Simulation summary

* wurtzite gallium nitride, fluorine-scandium pair (F_{i}–Sc_{Ga}), charge 0, spin 1/2, about Cs symmetry, nucleus: Ga with 4 N at 1.89 to 1.96 Å, 1.89 Å from the atom with the most spin: DD-PBE0 on HSE06 geometries (remark: this charge is never the stable one) ⁶⁹Ga quadrupolar coupling constant C_Q 17.8 MHz, Voronoi spin population of the atom -0.002 electrons